Calculated properties

- ionizing collision of an electron with a free RuI(CO) molecule producing Ru(CO) + I⁺ + 2e: r²SCAN-D4//ωB97X-D3(BJ) (remark: not checked against measurements; includes a large, rough spin-orbit shift; a ground state's spin is unsure) thermochemical threshold energy at 0 K 12.86 eV
- CuF/Cu(111): r²SCAN+rVV10//rev-vdW-DF2 (remark: the same calculation in rev-vdW-DF2 missed its lab check on binding energies) harmonic free energy of adsorption at 10 Pa (200 °C) -1.75 eV, harmonic free energy of adsorption at 10 Pa (300 °C) -1.52 eV, harmonic free energy of adsorption at 10 Pa (400 °C) -1.29 eV
- dimerized (100) surface of Si0.5Ge0.5 with (2×1) periodicity and one hydrogen atom adsorbed on each dimer atom, surface Si atom (bonded to 3 Ge, and to O of the adsorbate; 1.2 Å below the adsorbate-free surface's top heavy atom) beside reacted O3 (split into O (on Si) and O2 (on Ge and Si)), coverage 0.82 × 10¹⁴ cm⁻²: r²SCAN ΔSCF on r²SCAN+rVV10 geometries (remark: one random arrangement of the alloy; other products may be lower) core-level Si 2p3/2 binding energy (from the vacuum level of the adsorbate-free surface, calibrated to one measured line) 104.81 eV, core-level Si 2p3/2 binding-energy shift (relative to the substrate's own line) 0.86 eV, initial-state part of the Si 2p3/2 shift (relative to the substrate's own line) 0.57 eV, final-state (screening) part of the Si 2p3/2 shift (relative to the substrate's own line) 0.29 eV
- clean Ru(0001) vs. SiOCH modelled as methylated a-SiO2 with 2.8 Si-CH3/nm² and 1.4 OH/nm², initial uptake of bis(ethylcyclopentadienyl)ruthenium after the inhibitor trimethoxy(propyl)silane (100 Pa; a full layer wherever it stays), gas-phase precursor at a pressure of 10 Pa: transition-state theory on r²SCAN+rVV10 (no better than guessing on published processes) (remark: this method missed its lab check on sticking probabilities; first steps on ideal surfaces, not a film's selectivity; one patch of a glass that a learned potential made; the slab may have a lower form; this approach missed its lab check on selectivity; uptake on Ru(0001) is rough; uptake on SiOCH may be too high) log10 of the uptake rate on Ru(0001) over that on SiOCH (250 °C) 5.7, log10 of the uptake rate on Ru(0001) over that on SiOCH (350 °C) 3.9
- oxo-transfer reaction MoOCl3 + CO → MoCl3 + CO2 in the gas phase: CCSD(T)//ωB97X-D3(BJ) (remark: the same calculation in ωB97M-V missed its lab check on activation energies; its basis overbinds saddles with such heavy atoms, so the barrier is probably too low) activation enthalpy at 298 K (from separated reactants, quartet path) 274.5 kJ/mol
- first-order saddle point on the gas-phase potential energy surface for WCl5 + C6H5OH → W(OC6H5)Cl4 + HCl, doublet path; second reactant: a molecular model of a phenolic hydroxyl; surface modeled: an oxidised carbon mask, or a resist: ωB97X-D3(BJ) W-Cl distance (breaking bond) 2.62 Å, W-Cl Mayer bond order (breaking bond) 0.48, H-O distance (breaking bond) 1.34 Å, H-O Mayer bond order (breaking bond) 0.27, W-O distance (forming bond) 1.99 Å, W-O Mayer bond order (forming bond) 0.74
- dissociative ionization of gaseous InCl(OH)2 to InCl(OH)⁺ + OH + 2e⁻ by electron impact: r²SCAN-D4//ωB97X-D3(BJ) (remark: not checked against measurements) thermochemical threshold energy at 0 K 11.37 eV
- Dy2O3 (Ia-3), interstitial Li: DD-RSH-CAM (remark: a lower state may be missing; the carriers may be the host's own; this method missed its lab check on levels) emission width at 300 K (hole capture at charge 0) 0.67 eV
- ordinary Zn-O bond in the near-interface region of a-SiO2 on a-InGaZnO4, model 2, 0.1 Å into the amorphous SiO2 from interface 1, total charge 0, reaction: Zn-O + HF → Zn-F + H-O: r²SCAN+rVV10 (remark: one path at one site in one model; may include a change elsewhere in the stack; not checked against measurements) energy of the initial state relative to the neutral site alone and HF in the gas -0.20 eV, energy of the transition state relative to the neutral site alone and HF in the gas 0.25 eV, energy of the final state relative to the neutral site alone and HF in the gas -0.71 eV
- bond scission in adsorbed SiBrCl yielding SiBr* + Cl* on the Si/Ti-terminated (131) plane of the C54 polymorph of TiSi2 (Miller indices for a < b < c): rev-vdW-DF2 (remark: this method missed its lab check; the top lies below the separated reactants or products) activation barrier from the adsorbed reactant 0.01 eV
- Cu4KAs2 (No. 166), structure optimized with r2SCAN: r²SCAN + SOC + Boltzmann transport with a constant mean free path (remark: not checked against measurements) transverse orbital magnetoresistance Δρ/ρ (averaged over three axes, with field times mean free path at 100 T nm) 1.2 %, transverse orbital magnetoresistance Δρ/ρ (averaged over three axes, with field times mean free path at 1000 T nm) 44 %, longitudinal orbital magnetoresistance Δρ/ρ (averaged over three axes, with field times mean free path at 100 T nm) 1.0 %, longitudinal orbital magnetoresistance Δρ/ρ (averaged over three axes, with field times mean free path at 1000 T nm) 15 %
- (101)-oriented alpha-cristobalite SiO2 with 4.9 surface NH2 sites per nm², band of the Si-N stretch of NH2 bonded to Si (mixed with the motion of the slab's own bonds; 3 modes per cell) at the reacting site before the step N-H* + Hf(NEtMe)4 → N-Hf(NEtMe)3* + HNEtMe, 1.6 nm² surface cell: rev-vdW-DF2 (remark: one of several forms of this termination) mean length of the stretching bonds 1.719 Å
- alpha-Ga2O3 (R-3c), C on Ga's site, charge +1, C relaxed off the site: r2SCAN distance from C to O (the 3 nearest O among the neighbors of C and of its starting site) 1.30 Å, stretching force constant between C and O (the 3 nearest O among the neighbors of C and of its starting site) 28.7 eV/Å², distance from C to O (the 4th to 6th nearest O among the neighbors of C and of its starting site) 2.87 Å, stretching force constant between C and O (the 4th to 6th nearest O among the neighbors of C and of its starting site) -0.6 eV/Å²
- alpha-Al2O3 (R-3c), interstitial Na, with the pure elements as reservoirs: rev-vdW-DF2 with HSE06 band edges (remark: a lower state may be missing; not checked against measurements) formation energy with Fermi level in mid gap 3.60 eV, most stable charge with Fermi level in mid gap 1 e
- RuF4 on the Al-terminated (100) surface of RuAl precovered with 7.4 C/nm², supercell area of 1.07 nm²: rev-vdW-DF2 (remark: the surface itself rearranges; the layer rearranges into a lower form than its reference; the layer has a lower arrangement that the search missed; the search may have missed a lower arrangement of the layer) shortest bond from adsorbate Ru to surface Al 2.77 Å, shortest bond from adsorbate F to surface Al 1.78 Å, longest Ru-F bond length within the adsorbate 2.15 Å
- bare CoSi2(111), ending in a Si-Co-Si trilayer, surface Co atom (bonded to 7 Si, and to Cl of the adsorbate; 0.5 Å below the adsorbate-free surface's top heavy atom) beside reacted GeCl4 (split into Cl3Ge (on Co and Si) and Cl (on Co and Si)), coverage 0.91 per nm²: RPBE ΔSCF on r²SCAN+rVV10 geometries (remark: its lab check passed, but had no case like this; other products may be lower) core-level Co 2p3/2 binding-energy shift (relative to the substrate's own line) -0.24 eV
- Si, gallium–vacancy pair (Ga_{Si}–V_{Si}), charge 0, spin 1/2, about Cs symmetry, nucleus: Si with 4 Si at 2.35 to 2.36 Å, 3.83 Å from the atom with the most spin, mean of 2 alike: PBEsol on HSE06 geometries net spin on the atom (in its Voronoi cell) 0.034 electrons
- O-vacancy defect in a-In-Ga-Zn-O of metal composition In:Ga:Zn = 10:1:1 (atomic), sample #5 (177 atoms), Fermi level at the CBM, relative to ½O2: HSE06 (relaxed in HSE06) (remark: a learned potential made the glass; not checked against measurements) formation energy at the most stable site (charge +2) 1.25 eV, formation energy at the most stable site (charge 0) 1.88 eV
- short-circuited capacitor of tetragonal P4mm KNbO3(001) with TiC(001) electrodes, 17 cation planes thick, ending in KO, rock-salt TiC strained to fit the film, abrupt single-domain model: PBEsol with a finer k-mesh on r²SCAN+rVV10 geometries (remark: the same calculation in r2SCAN+rVV10 missed its lab check; the electrode is strained by up to 8.1%; sensitive to the k-mesh; carriers spilled into the film in r2SCAN+rVV10, so barriers and fields reflect a pinned band edge, not the interface; includes any change in the interface's bonding) change in the electron barrier on polarization switching (pointing away from the electrode minus toward it) 0.52 eV
- β-Si3N4(0001) with 6.0 NH2 and 6.0 NH per nm², band of the N-C stretch of CH3 bonded to N (mixed with the skeletal bend at N bonded to two C and Hf; the highest in wavenumber of 3 such; one mode per cell) at the reacting site after the step N-H* + Hf(NEtMe)4 → N-Hf(NEtMe)3* + HNEtMe, 1.5 nm² cell: r²SCAN+rVV10 (remark: not checked against measurements; the product may have lower forms) infrared intensity (per cell, field normal to the surface) 1.1 km/mol
- amorphous Si2N2O with 1.7 NH2, 3.4 OH and 3.4 NH per nm², band of the antisymmetric N-H stretch of NH2 bonded to Si (2 modes per cell), 1.2 nm² cell: rev-vdW-DF2 (remark: one small patch, and a learned potential made the glass) mean length of the stretching bonds 1.020 Å
- MoOBr3 on O-precovered Mo(110) (8.0 O/nm²), supercell area of 1.12 nm²: optB88-vdW//rev-vdW-DF2 (remark: the same calculation in rev-vdW-DF2 missed its lab check on clean surfaces; the layer rearranges into a higher form than its reference, and a lower one may exist) adsorption energy (negative if bound) -3.97 eV, change in adsorption energy from the clean surface (positive if weaker) 1.84 eV
- the reaction Al(CH3)2ClF* → Al(CH3)ClF* + CH3* on Al-terminated γ-TiAl(110): rev-vdW-DF2 Al-C distance in the transition state (breaking bond) 2.27 Å, magnitude of the transition state's imaginary frequency (rigid slab) 30 cm-1, net Bader charge on the adsorbate in the transition state -1.12 e, zero-point correction to the forward barrier 0.00 eV
- MgO (Fm-3m), C on O's site, charge +2, spin 1, about C2v symmetry, nucleus: O with 1 C at 1.39 Å and 4 Mg at 1.96 to 2.38 Å, 1.39 Å from the atom with the most spin: PBEsol on HSE06 geometries (remark: this charge is never the stable one) isotropic ¹⁷O hyperfine coupling a -4.37 MHz, axial ¹⁷O hyperfine coupling b (A∥ = a + 2b) 11.2 MHz, quadrupole coupling eQVzz/h of ¹⁷O -7.41 MHz, net spin on the atom (in its Voronoi cell) 0.267 electrons
- amorphous oxide with a metal composition of In:Ga:Zn = 4:2:3, In atom (bonded to 5 O; 3.72 Å from the defect) at an O vacancy holding one H (charge -1; as H on metal; the missing O was bonded to 3 In; nearest metals In at 1.4 Å, In at 2.1 Å, In at 2.3 Å, Zn at 2.9 Å and Zn at 3.3 Å): r2SCAN (remark: not checked against measurements; a learned potential made the glass; it may ionize in a larger cell; metals trap two of the electrons, and in HSE06 such forms are almost never as stable as charge +1; without the cell's charged background, about 0.2 eV higher per unit of positive charge; with the core hole its sign may differ) initial-state In 1s binding-energy shift (relative to its element's mean in the defect-free film) 0.06 eV, initial-state In 1s binding-energy shift (relative to the same atom without the defect) 0.07 eV
- WSi2 (I4/mmm), Ni on Si's site: PBEsol + defect scattering theory (remark: not checked against measurements; only the initial slope, as a whole at.% may add far less; may not be converged with the cell's size; spin-orbit coupling would change it) residual resistivity in the dilute limit (averaged over directions) 134 μΩ cm per at.%
- unsupported (100) nanosheet comprising 6 cationic layers of m-ZrO2 (P21/c), 1x2 slab supercell without adsorbates: r²SCAN on r²SCAN+rVV10 geometries (remark: not checked against measurements) surface energy (mean of both faces) 1.73 J/m², energy relative to the bulk monoclinic (P21/c) phase 498.8 meV per cation, magnitude of the difference between its faces' vacuum levels 0.00 eV
- amorphous oxide with a metal composition of In:Ga:Zn = 2:1:2, Zn atom (bonded to 5 O at 1.96 to 2.24 Å), quenched structure 2, no defects: HSE06 on r²SCAN geometries (remark: such values missed their lab check; a learned potential made the glass) quadrupole coupling C_Q of ⁶⁷Zn -21.9 MHz
- HfO2 (monoclinic, (001) orientation) on SiO2 (amorphous), interstitial H (charge -1; 5.2 Å into the amorphous SiO2 from the interface; nearest its centre are H at 0.0 Å, Si at 1.5 Å and O at 2.3 Å) in a stack: PBEsol on HSE06 geometries (remark: atoms' shifts narrowly missed their lab check; one small model of the interface) initial-state Si 2p binding-energy shift caused by the defect (one atom 3.0 Å from the defect's centre) -1.29 eV, initial-state Si 2p binding-energy shift caused by the defect (one atom 3.4 Å from the defect's centre) -1.27 eV, initial-state O 1s binding-energy shift caused by the defect (one atom 3.5 Å from the defect's centre) -0.51 eV, initial-state Si 2p binding-energy shift caused by the defect (one atom 3.5 Å from the defect's centre) -0.50 eV, initial-state O 1s binding-energy shift caused by the defect (one atom 3.7 Å from the defect's centre) -0.85 eV, initial-state O 1s binding-energy shift caused by the defect (one atom 3.9 Å from the defect's centre, the lower in value of 2 sorts there) -0.77 eV
- GaSb (No. 216), Sb vacancy at the (110) antiphase boundary, +1 charge state, referenced to the corresponding site in the bulk: HSE06 on r²SCAN geometries (VASP) (remark: not checked against measurements) site energy (1.2 Å from the fault's middle, beside 3 Ga and 1 Sb) -0.840 eV, site energy (3.2 Å from the fault's middle, beside 4 Ga) -0.025 eV
- fluorinated anatase TiO2(101), with 10.3 F per nm², reaction TiCl4* → Ti vacancy + TiCl4(g) at a top Ti atom (originally bonded to 4 O and 2 F), 1.16 nm² cell: ωB97M-V//r²SCAN+rVV10 (remark: not checked against measurements; a state may be metastable) desorption energy of the etch product 2.11 eV
- ZnGaInO4 (No. 10), osmium atom occupying a gallium lattice site, Ga and Zn ordered in rows, charge +3, spin 1, about Cs symmetry, nucleus: Zn with 4 O at 1.91 to 2.10 Å, 3.32 Å from the atom with the most spin, mean of 2 alike: HSE06 (remark: the isotropic part lacks core polarization) isotropic ⁶⁷Zn hyperfine coupling a 2.52 MHz, axial ⁶⁷Zn hyperfine coupling b (A∥ = a + 2b) 0.30 MHz